Simulation summary

[r2SCAN meta-GGA] Tb2Nb3Ge4 (Pnma, #62): average partial charge on terbium by Bader partitioning = 1.44 e, average partial charge on niobium by Bader partitioning = 0.77 e, average partial charge on germanium by Bader partitioning = -1.30 e
[r2SCAN meta-GGA] La2ScPd3Sn4 (P-4m2, #115): closest Pd–Sn contact distance = 2.65 Å, closest Sc–Sn contact distance = 2.85 Å, closest La–Pd contact distance = 3.42 Å
[r2SCAN meta-GGA] Y4MgAuZn2 (R-3m): formation energy per atom = -0.46 eV/atom
[r2SCAN+U+rVV10] TlCoMnCl6 (P1, #1): electron band mass = 2.10 mₑ